Computed values

ωB97M-V/SMD//B3LYP-D4 predicts that the intermediate species in Sc–N bond rupture via F⁻ attack on ScCl₂(H₂O)-NHSc(OH)₂(H₂O) (a molecular model of ScN) in aqueous medium (3 further explicit waters, etchant at 1 mol/L, a path on which the metal first binds the new group; at this point: with the bond whole and a new group other than water on the metal) has a Wiberg bond order (WBO) of the scandium–nitrogen bond to the leaving group of 0.45, a partial charge on the central Sc from IAO population analysis of 1.18 e, a leaving N atom charge (IAO) of -1.00 e and a Wiberg bond order of the new Sc–F bond of 0.63.

ωB97M-V/SMD//B3LYP-D4 gives the first transition state in the aqueous cleavage of the Sc-N bond of Sc(OH)F(H2O)-NHSc(OH)2(H2O) (a cluster model of ScN) by H3PO4 (3 further explicit waters, etchant at 1 mol/L, a path on which the metal first binds the new group; at this point: Sc-O forms) a Wiberg bond order (WBO) of the scandium–nitrogen bond to the leaving group of 0.49, a partial charge on the central Sc from IAO population analysis of 1.45 e, a leaving N atom charge (IAO) of -1.00 e and a Sc-O Wiberg bond order (forming bond) of 0.09.